First-principles data

r2SCAN predicts that Sc2FeCo5B2 in P4/mbm has a shear modulus of 124 GPa, a Young's modulus of 306 GPa, a Poisson ratio of 0.23, a density of 6.94 g/cm³, a hydrostatic bulk modulus of 191 GPa and a universal anisotropy index of 0.04.
r2SCAN+U gives triclinic NiInB2O6 in P-1 a shear modulus of 82.9 GPa, a Young's modulus of 213 GPa, a Poisson ratio of 0.28, a density of 5.14 g/cm³, a hydrostatic bulk modulus of 156 GPa and a universal anisotropy index of 0.67.